Computed values

DFT (r2SCAN) run on Sn3Ge [P-4m2], (101) surface, ending in half a plane of Sn over Sn and SnGe finished: workfunction = 4.09 eV
DFT (r2SCAN) run on α-Ta5Si3 [I4/mcm], (110) surface, ending in half a plane of Si over 2 Ta finished: workfunction = 4.61 eV
hybrid DFT (HSE06) run on MgAu2F8(110) surface [C2/m], outermost layer F, subsurface AuF, from the bulk band edges finished: EA = 6.90 eV
DFT (r2SCAN) run on cubic Laves phase LuAl2(110) surface, outermost layer LuAl, subsurface Al finished: workfunction = 3.52 eV
r2SCAN with HSE06 band edges run on Sr7Zr(BO3)6 [R-3], substitutional Be impurity at the B site (Be_B) finished: ZPL (e⁻ capture at q = 0) = 4.36 eV, relaxation energy for electron capture in charge state 0 = 1.40 eV, average phonon energy for electron capture in charge state 0 = 64 meV, lower limit on the Huang–Rhys factor for electron capture by a center of charge 0 = 22.0, classical electron capture barrier for charge state 0 = 1.56 eV, vertical emission energy for radiative electron capture by the 0 state = 2.96 eV
r2SCAN with HSE06 band edges run on Mg3ZnO4 [Cmmm], Mg on Zn's site, in the growth that favours it most (remark: Its formation energy is below zero at every Fermi level, so either the crystal takes up this defect in bulk, or a competing phase that would limit it isn't listed) finished: formation energy in the 0 charge state with the Fermi level at the valence band maximum = -0.29 eV
r2SCAN on a learned potential's paths run on wurtzite-stannite Cu2MgSiSe4, migration of the Cu vacancy, ion charge: 1, path: the easiest finished: migration energy = 0.83 eV
DFT (r2SCAN) run on Ac3Al2RhO9 [P-3m1], neutral vacant Al site (Va_Al), Al-rich conditions finished: unrelaxed formation energy E_f = 11.93 eV
RPA+ on HSE06's orbitals run on zincblende GaAs, vacancy-mediated Se diffusion on the As sublattice, q = -2 (remark: The program warned of gap_may_close; this method missed its lab check) finished: three-dimensional diffusion barrier = 3.10 eV
DFT (r2SCAN) run on SiC [F-43m], Ge migration by the vacancy mechanism, 3C, on Si's site, paired with a vacancy of Si, charge -1, unpaired electrons: 3 (remark: If the spin changes on the way, to 1 unpaired electrons, the barrier in r2SCAN could be as low as 3.52 eV; If the spin changes on the way, to 1 unpaired electrons, the barrier in HSE06 could be as low as 3.47 eV) finished: three-dimensional migration energy = 3.71 eV, energy at the top of the highest solute-atom jump = 3.46 eV
DFT (r2SCAN) run on MgIn8(100) surface [I4/mmm], outermost layer 3 In, subsurface MgIn2 finished: E_surf = 0.42 J m-2
r2SCAN with HSE06 band edges run on YSc2N3 [P-3m1] finished: Fermi-level limit for hole doping measured upward from the top of the valence band = -0.11 eV, n-type Fermi-level limit below the conduction band edge = -2.21 eV
r2SCAN with HSE06 band edges run on Mg6ZrO8 [Fm-3m], substitutional Cl impurity at the O site (Cl_O), site multiplicity 24, Wyckoff letter e, coordinates 0.24 0 0 (remark: further charges may be stable; The perfect crystal gains by a distortion that a defect or a carrier set off in another calculation, so it is probably unstable at 0 K, and these numbers are for the undistorted form) finished: (+/0) donor level above the valence band = 4.54 eV, (+/0) donor level below the conduction band = 1.67 eV
DFT (r2SCAN) run on InGaO3(0001) surface [R-3], outermost layer Ga, subsurface 3 O, from the bulk band edges finished: valence band maximum below the vacuum level = 7.06 eV
r2SCAN with HSE06 band edges run on ordered Mg0.75Hg0.25S [P-43m], vacant S site (Va_S) (remark: further charges may be stable) finished: zero-phonon energy for hole capture at a centre of charge +1 = 1.95 eV, structural relaxation energy after a defect of charge +1 captures a hole = 1.42 eV, mean phonon energy Eph for capture of a hole by the +1 charge state = 15 meV, lower bound on the Huang–Rhys factor S for hole capture in charge state +1 = 92.6, classical activation barrier to radiationless hole capture at a centre of charge +1 = 0.05 eV
hybrid DFT (HSE06) run on C6H10Cu4I4N8S2 [P-1] finished: calculated Eg (monolayer) = 2.90 eV